1. one CO molecule on free-standing monolayer h-BN with a ten-atom hole (two fused rings) whose 8 rim atoms each carry one H, permeation TS, relaxed defect asymmetric about the sheet plane, one side designated upper: r2SCAN+rVV10 O-C bond length in the molecule 1.136 Å, pore expansion ⟨Δr∥⟩ (mean in-plane displacement of the nearest atoms, positive away from the guest) 0.07 Å, maximal single-atom displacement in the host sheet 1.14 Å, ΔE_def of the membrane 0.14 eV, net magnetic moment 0.00 μB